First-principles data

crystal	system	theory	remark	binding energy E_b of the germanium 3d5/2 level with respect to the vacuum level of the surface without adsorbates (calibrated to one measured line) [eV]	Ge 3d5/2 binding energy shift relative to the substrate peak [eV]	Ge 3d5/2 CLS in the initial-state approximation, relative to the substrate peak [eV]	screening component of the substrate-referenced germanium 3d5/2 binding-energy shift [eV]
bare Ge(100), with buckled dimers (p(2×2))	surface Ge atom (bonded to 3 Ge, and to N of the adsorbate; 0.4 Å below the adsorbate-free surface's top heavy atom) beside the adsorbed product of the step ZrCp(NMe2)3 → Zr(C5H5)(NMe2)2* + NMe2*, coverage 0.78 per nm²	r²SCAN ΔSCF on r²SCAN+rVV10 geometries	its lab check passed, but had no case like this; a 3p hole stands in for the 3d one; the product may have lower forms	33.79	-0.01	-0.21	0.20